amorphous Al2O3 surface at a coverage of 7.2 OH per nm², surface Al atom (bonded to 4 O, and to C of the adsorbate; 1.4 Å below the adsorbate-free surface's top heavy atom) beside reacted C2H2 (turned into C2H3O (with OH from the slab, on Al)), surface coverage 0.90 nm⁻² by r2SCAN+rVV10 (remark: one small patch, and a learned potential made the glass; the surface is metastable, as it has a lower form; other products may be lower) => smallest bond length d(Al–O) 1.78 Å, max. Al-O bond distance 2.15 Å, Al–C(ads) bond length 1.95 Å